Computed values

cubic In<sub>2</sub>O<sub>3</sub>, strontium-for-indium substitution (Sr<sub>In</sub>), In position of site symmetry S<sub>6</sub>, defect charge -1, defect density 1E20/cm³, electron-phonon scattering not included by r²SCAN + T-matrix and Boltzmann transport (remark: this method missed its lab check on dopants that give free carriers; the defect's scattering is probably a little low) -> relative lowering of the 300 K lattice thermal conductivity 9.7 %, additional thermal resistivity at room temperature 8.0 m K/kW
beta-SiC, iodine-for-carbon substitution (I<sub>C</sub>), +3 charge state, 1 × 10²⁰ defects per cm³, excluding phonon scattering by free carriers by PBEsol (partly with r²SCAN force constants) + T-matrix and Boltzmann transport (remark: the same calculation in r2SCAN missed its lab check on dopants that give free carriers; the defect's scattering is probably a little low; may not be converged in the phonon mesh; from a small supercell, whose images affect the defect strongly) -> relative lowering of the 300 K lattice thermal conductivity 67 %, additional thermal resistivity at room temperature 4.3 m K/kW
MgO in No. 225, niobium-for-magnesium substitution (Nb<sub>Mg</sub>), +3 charge state, 1 × 10²⁰ defects per cm³, excluding phonon scattering by free carriers by PBEsol (partly with r²SCAN force constants) + T-matrix and Boltzmann transport (remark: the same calculation in r2SCAN missed its lab check on dopants that give free carriers; the defect's scattering is probably a little low) -> relative lowering of the 300 K lattice thermal conductivity 33 %, additional thermal resistivity at room temperature 9.0 m K/kW
wurtzite ZnO, lanthanum-for-zinc substitution (La<sub>Zn</sub>), q = +1, defect density 1×10²⁰ cm⁻³, without phonon-carrier scattering, orientational average by PBEsol (partly with r²SCAN force constants) + T-matrix and Boltzmann transport (remark: the same calculation in r2SCAN missed its lab check on dopants that give free carriers; the defect's scattering is probably a little low) -> relative lowering of the 300 K lattice thermal conductivity 45 %, additional thermal resistivity at room temperature 18 m K/kW